First-principles data

PBE+D3(BJ) run on InAlN2 [P3m1], +1.5% uniaxial strain along [1-100] finished: mean atomic volume = 13.2 Å^3/atom
r²SCAN run on Cu2ZnSnS4 [I-42m, no. 121] finished: elastic stiffness constant C33 = 103.4 GPa, elastic stiffness constant C44 = 43.99 GPa
GGA-PBEsol run on BaCaNI [Pmm2], at 4 GPa finished: N(E) within ~0.2 eV of EF = 0.090 states/eV per atom
SevenNet-0 (machine-learned potential) run on TiCrC2 [P4/mmm, no. 123] finished: energy relative to the R-3m ordering = 54.98 meV atom⁻¹
WC run on ScAgSTe [Pmm2, no. 25] finished: ΔEf = -0.94 eV atom⁻¹
EAM (force field) run on FePtNi2 [F-43m, no. 216] finished: min. optical phonon freq. at Γ (imag. as negative) = 175.3 cm-1
r²SCAN run on NbSiC2 [P3m1, no. 156] finished: N(E) within ~0.4 eV of EF = 0.260 states/eV per atom
PET-OMAD-S (machine-learned potential) run on WS3 [Pm-3m, no. 221] finished: min. optical phonon freq. at Γ (imag. as negative) = 34.94 cm-1
GFN1-xTB (tight binding) run on SnSiGe [Cm, no. 8] finished: min. optical phonon freq. at Γ (imag. as negative) = 43.91 cm-1
optB86b-vdW run on Sc4C2Ge [R3m, no. 160] finished: N(E) within ~0.2 eV of EF = 0.499 states/eV per atom
PET-OMAD-S+D3(BJ) (machine-learned potential) run on ScNbP2I2 [Pm] (remark: without LO-TO splitting) finished: ω_max(Γ) = 395 cm-1
GGA-PBEsol run on Sb2WO6 [Aea2, no. 41], -2% biaxial strain in the (010) plane finished: maximum distance from Sb to its first-shell neighbors = 2.358 angstrom, lattice strain perpendicular to the (010) planes = 3.035 %
MACE-MPA-0 (machine-learned potential) run on ordered GeZr0.5Ti0.5O3 [I4mm, no. 107] finished: min. optical phonon freq. at Γ (imag. as negative) = -161.3 cm-1
rev-vdW-DF2 run on NbW2MoS5Te3 [Pm, no. 6], -2% biaxial strain in the (001) plane finished: N(E) within ~0.4 eV of EF = 0.376 states/eV per atom, E_strain = 9.913 meV atom⁻¹, mean in-plane stress (negative in compression) = -3.915 GPa
optB86b-vdW run on Cd2OS [P3m1, no. 156] finished: mean atomic volume = 20.7 Å^3/atom
r²SCAN run on MoCrO6 [Amm2, no. 38], -1.5% biaxial strain in the (001) plane finished: cell length a = 6.743 angstrom, cell parameter along the b axis = 5.701 angstrom, lattice constant c = 5.847 angstrom, ρ = 3.604 g cm⁻³, mean nearest-neighbour (NN) spacing = 1.682 angstrom, minimum distance from Cr to its nearest neighbors = 1.590 angstrom
PBE+D3(BJ) run on InSbNP [P3m1], +1% biaxial strain in the (0001) plane finished: mean atomic volume = 22.9 Å^3/atom
PET-OMAD-S (machine-learned potential) run on ordered GaP0.25As0.5Sb0.25 [R3m, no. 160], +1% biaxial strain in the (0001) plane finished: E_strain = 1.902 meV atom⁻¹, mean in-plane stress (negative in compression) = 1.281 GPa
GGA-PBEsol run on PbLaScO4 [I4mm, no. 107] finished: ΔEf = -2.81 eV atom⁻¹
GGA-PBEsol run on YNbO4 [P-4m2, no. 115] finished: calculated minimum direct band gap = 2.070 eV; vs measured: YNbO4 (C2/c): band gap 4.1 eV
GGA-PBE run on ordered SnSe0.75S0.25Te, isolated sheet, +2% biaxial strain in its plane (remark: doubtful) finished: E_strain = 6.438 meV atom⁻¹
r²SCAN run on Zr2TiPdSi4 [Pm, no. 6] finished: cell length a = 5.036 angstrom, cell parameter along the b axis = 3.704 angstrom, lattice constant c = 7.209 angstrom, ρ = 5.546 g cm⁻³, mean nearest-neighbour (NN) spacing = 2.508 angstrom, interaxial angle β in the conventional cell = 90.27 °
GFN1-xTB (tight binding) run on TiMo3S8 [P-6m2] (remark: doubtful: it relaxed to a cell whose proportions differ from the given one's by over 8%) finished: mean atomic volume = 17.8 Å^3/atom
GGA-PBE run on Mo4S2SeTe5 [Pm] finished: calculated E_gap = 0.53 eV